Computed values

When the recoil ejection of SiH from the surface of Si(100)-(2×1), with one NH2 and one H on each dimer, and every NH2 on the same side of the row (outward momentum normal to the surface imparted to the entire SiH moiety, attached via 3 Si–Si bonds with its Si lying 2.28 Å beneath the topmost atom, 1.18 nm² simulation cell, 0 K) is calculated with RPBE on r²SCAN geometries (remark: the same calculation in r2SCAN missed its lab check on differences between elements' cohesive energies), the frozen-atom removal energy (to take neutral SiH far away with every atom frozen) is 6.32 eV.